First-principles data

Compound; System; Functional; Remark; Result
reconstructed β-Si3N4(0001) surface, free of adsorbates; one impact of a neutral 15 eV Ar atom, incident along the normal, on a line that passes 1.78 Å from N 0.8 Å below the top and 0.46 Å from Si 1.9 Å below the top, slab at 0 K, depths below the host's highest atom, negative above it; r2SCAN molecular dynamics; one trajectory, not a mean; "distance from the projectile to its nearest atom (at 59.9 fs) 2.57 Å; distance from the projectile to its nearest atom (at 76.7 fs) 2.54 Å; distance from the projectile to its nearest atom (at 93.6 fs) 2.74 Å; distance from the projectile to its nearest atom (at 107.6 fs) 3.04 Å; distance from the projectile to its nearest atom (at 121.6 fs) 3.27 Å; distance from the projectile to its nearest atom (at 135.7 fs) 3.56 Å"
Si(100)-(2×1), with one Cl on each dimer atom; one impact of a neutral 25 eV Ne atom, incident along the normal, aimed at a point 0.1 Å from the highest Si atom, on a line that passes 0.75 Å from Cl 1.9 Å above the top and 0.10 Å from Si at the top, slab at 0 K, depths below the host's highest atom, negative above it; r2SCAN molecular dynamics; one trajectory, not a mean; "distance from the projectile to its nearest atom (at 27.2 fs) 2.17 Å; distance from the projectile to its nearest atom (at 36.2 fs) 1.65 Å; distance from the projectile to its nearest atom (at 65 fs) 2.97 Å; distance from the projectile to its nearest atom (at 94.9 fs) 2.09 Å; distance from the projectile to its nearest atom (at 118.9 fs) 2.82 Å; distance from the projectile to its nearest atom (at 160.9 fs) 3.45 Å"
m-HfO2(-111) fluorinated to 18.3 F atoms/nm²; one impact of a neutral 50 eV Ar atom, incident along the normal, on a line that passes 1.88 Å from F 1.8 Å above the top and 1.18 Å from F 1.2 Å above the top, slab at 0 K, depths below the host's highest atom, negative above it; r2SCAN molecular dynamics; one trajectory, not a mean; "distance from the projectile to its nearest atom (at 0.8 fs) 3.23 Å; distance from the projectile to its nearest atom (at 5 fs) 2.73 Å; distance from the projectile to its nearest atom (at 9.2 fs) 2.24 Å; distance from the projectile to its nearest atom (at 13.5 fs) 1.76 Å; distance from the projectile to its nearest atom (at 18.3 fs) 1.57 Å; distance from the projectile to its nearest atom (at 23.7 fs) 1.95 Å"
clean α-quartz SiO2(0001) closed with siloxane bridges; one impact of a neutral 50 eV Ar atom, incident along the normal, on a line that passes 1.66 Å from O at the top and 1.59 Å from O 0.2 Å below the top, slab at 0 K, depths below the host's highest atom, negative above it; r2SCAN molecular dynamics; one trajectory, not a mean; "distance from the projectile to its nearest atom (at 28.4 fs) 2.34 Å; distance from the projectile to its nearest atom (at 33.5 fs) 2.38 Å; distance from the projectile to its nearest atom (at 44.2 fs) 1.64 Å; distance from the projectile to its nearest atom (at 51.6 fs) 1.78 Å; distance from the projectile to its nearest atom (at 177.1 fs) 2.22 Å; distance from the projectile to its nearest atom (at 382.2 fs) 2.39 Å"